{"compound": "TiNb3O6", "space_group": "R-3", "system": "(21-34) surface, ending in TiNb3O6 over TiNb3O6", "method": "r2SCAN+U", "average surface stress (fxx + fyy)/2 (positive in tension) [N/m]": 1.3}
{"compound": "filled β-Mn-type Mo3Pd2N", "system": "(100) face, Mo termination above Pd", "method": "r2SCAN", "average surface stress (fxx + fyy)/2 (positive in tension) [N/m]": 1.7}
{"compound": "In1 O1 Pr3", "space_group": "Pm-3m", "system": "(110) face, a half-occupied layer of Pr termination above PrInO", "method": "r2SCAN", "average surface stress (fxx + fyy)/2 (positive in tension) [N/m]": 0.5}
{"compound": "B2 NiGa", "space_group": "Pm-3m", "system": "(110) face, NiGa termination above NiGa", "method": "r2SCAN", "average surface stress (fxx + fyy)/2 (positive in tension) [N/m]": 4.2}
{"compound": "Al4 La1 Pd1", "space_group": "Cmcm", "system": "(010) face, a half-occupied layer of Al termination above Al", "method": "r2SCAN", "average surface stress (fxx + fyy)/2 (positive in tension) [N/m]": -0.1}
{"compound": "Y5Rh2In4", "space_group": "Pbam", "system": "(010) surface, ending in half a plane of Y over In", "method": "r2SCAN", "average surface stress (fxx + fyy)/2 (positive in tension) [N/m]": 0.8}
{"compound": "Al1 Ru2 Sc1", "space_group": "P4/mmm", "system": "(111) face, Al1 Ru2 Sc1 termination above Al1 Ru2 Sc1", "method": "r2SCAN", "average surface stress (fxx + fyy)/2 (positive in tension) [N/m]": 2.5}
{"compound": "Dy1 Ga2 Pd1", "space_group": "Cmcm", "system": "(110) face, Dy termination above Pd", "method": "r2SCAN", "average surface stress (fxx + fyy)/2 (positive in tension) [N/m]": 1.1}
{"compound": "Ho5 Sb3", "space_group": "P63/mcm", "system": "(0001) face, a half-occupied layer of Ho termination above Ho3Sb3", "method": "r2SCAN+rVV10", "average surface stress (fxx + fyy)/2 (positive in tension) [N/m]": 1.1}
{"compound": "Ge3 La4", "space_group": "I-43d", "system": "(110) face, a half-occupied layer of La termination above LaGe", "method": "r2SCAN", "average surface stress (fxx + fyy)/2 (positive in tension) [N/m]": 0.9}
{"compound": "Co1 Pd7", "space_group": "I4/mmm", "system": "(114) face, Co1 Pd7 termination above Co1 Pd7", "method": "r2SCAN", "average surface stress (fxx + fyy)/2 (positive in tension) [N/m]": 2.1}
{"compound": "Heusler Ni2MnGe", "space_group": "Fm-3m", "system": "(100) surface, ending in half a plane of Ni over MnGe", "method": "r2SCAN", "average surface stress (fxx + fyy)/2 (positive in tension) [N/m]": 1.1}
{"compound": "Rh3 Sn5 Tb2", "space_group": "Cmc21", "system": "(010) face, Rh termination above Sn and Sn", "method": "r2SCAN", "average surface stress (fxx + fyy)/2 (positive in tension) [N/m]": 1.4}
{"compound": "N2 Sc1 Zr2", "space_group": "Immm", "system": "(103) face, N2 Sc1 Zr2 termination above N2 Sc1 Zr2", "method": "r2SCAN", "average surface stress (fxx + fyy)/2 (positive in tension) [N/m]": 3.3}
{"compound": "Ag2 F6 Fe1", "space_group": "C2/m", "system": "(001) face, a half-occupied layer of Ag termination above 3 F", "method": "r2SCAN", "average surface stress (fxx + fyy)/2 (positive in tension) [N/m]": -0.2}
{"compound": "K1 Mg1 P1", "space_group": "P4/nmm", "system": "(001) face, K termination above P", "method": "r2SCAN", "average surface stress (fxx + fyy)/2 (positive in tension) [N/m]": 0.5}
{"compound": "Heusler Pd2HfSn", "space_group": "Fm-3m", "system": "(110) face, Pd2HfSn termination above Pd2HfSn", "method": "r2SCAN", "average surface stress (fxx + fyy)/2 (positive in tension) [N/m]": 2.5}
{"compound": "N6 Sr3 W2", "space_group": "I4/mmm", "system": "(101) face, WN termination above N", "method": "r2SCAN", "average surface stress (fxx + fyy)/2 (positive in tension) [N/m]": 3.4}
{"compound": "Ba1 S3 Sn1", "space_group": "Pnma", "system": "(001) face, a half-occupied layer of S termination above Sn, S, Ba, S, S, Ba, S, Sn and 2 S", "method": "r2SCAN+rVV10", "average surface stress (fxx + fyy)/2 (positive in tension) [N/m]": 1.7}
{"compound": "B2 MgAu", "space_group": "Pm-3m", "system": "(111) surface, ending in half a plane of Au over Mg", "method": "r2SCAN", "average surface stress (fxx + fyy)/2 (positive in tension) [N/m]": 1.1}
{"compound": "Bi3AsTe3", "space_group": "P21/m", "system": "(001) surface, ending in BiAsTe over Bi", "method": "r2SCAN+rVV10", "average surface stress (fxx + fyy)/2 (positive in tension) [N/m]": 0.5}
{"compound": "Al8 C3 N4", "space_group": "R-3m", "system": "(0001) face, Al termination above C", "method": "r2SCAN", "average surface stress (fxx + fyy)/2 (positive in tension) [N/m]": 2.7}
{"compound": "C1 Ca2 Fe2 Si2", "space_group": "C2/m", "system": "(001) face, Ca termination above Si", "method": "r2SCAN", "average surface stress (fxx + fyy)/2 (positive in tension) [N/m]": 0.0}
{"compound": "Mg4(CN2)N2", "space_group": "Pnma", "system": "(102) surface, ending in N (out of MgCN5) over C (out of MgC), Mg (out of MgC), Mg, MgN, MgCN4 (out of MgCN5) and 2 N", "method": "r2SCAN", "average surface stress (fxx + fyy)/2 (positive in tension) [N/m]": -0.1}
{"compound": "Al2 Fe3 Mn1", "space_group": "Cmmm", "system": "(010) face, FeAl termination above MnFe", "method": "r2SCAN", "average surface stress (fxx + fyy)/2 (positive in tension) [N/m]": 1.3}
{"compound": "Nb2 P1 S10", "space_group": "P21212", "system": "(010) face, S termination above 4 S", "method": "r2SCAN+rVV10", "average surface stress (fxx + fyy)/2 (positive in tension) [N/m]": 0.2}
{"compound": "Ag1 Co1 Te4", "space_group": "C2/m", "system": "(100) face, Te termination above Te and AgCo", "method": "r2SCAN+rVV10", "average surface stress (fxx + fyy)/2 (positive in tension) [N/m]": 1.4}
{"compound": "Pt1 Sn1 Y2", "space_group": "P21/m", "system": "(10-1) face, Sn termination above Y", "method": "r2SCAN", "average surface stress (fxx + fyy)/2 (positive in tension) [N/m]": 0.9}
{"compound": "Co3 Mn5", "space_group": "Cmmm", "system": "(110) face, a half-occupied layer of Mn termination above Co", "method": "r2SCAN", "average surface stress (fxx + fyy)/2 (positive in tension) [N/m]": 1.2}
{"compound": "Ag5 Au1 Y6", "space_group": "Cmmm", "system": "(010) face, Ag termination above Y2Ag", "method": "r2SCAN", "average surface stress (fxx + fyy)/2 (positive in tension) [N/m]": 1.0}
{"compound": "Ca2 Ga1 Zn6", "space_group": "P-3m1", "system": "(10-11) face, Ca termination above Zn", "method": "r2SCAN", "average surface stress (fxx + fyy)/2 (positive in tension) [N/m]": 0.7}
{"compound": "Hf3Si2", "space_group": "P4/mbm", "system": "(100) surface, ending in half a plane of Hf over Si", "method": "r2SCAN", "average surface stress (fxx + fyy)/2 (positive in tension) [N/m]": 1.7}